First-principles data

Calculations on Cd4Bi6O13 (Amm2) (on the lattice of Ca4Bi6O13) with DFT-r2SCAN (remark: without LO-TO splitting) yield a highest zone-center phonon frequency of 675 cm-1.
Calculations on NaInO2 (R-3m) with DFT-PBEsol (remark: without LO-TO splitting) yield a highest zone-center phonon frequency of 474 cm-1.